First-principles data

the gas-phase ion-pair formation e⁻ + MoO(acac)2 → Mo(acac)2⁺ + O⁻ + e⁻ (acac: acetylacetonato) was studied in r2SCAN-D4//ωB97X-D3(BJ) (remark: not checked against measurements), where its thermodynamic threshold energy at 0 K equals 10.22 eV.

the gas-phase DEA reaction SO2F + e⁻ → SO2 + F⁻ was studied in ωB97M-V//ωB97X-D3(BJ) (remark: not checked against measurements), where its thermodynamic threshold energy at 0 K equals -1.56 eV.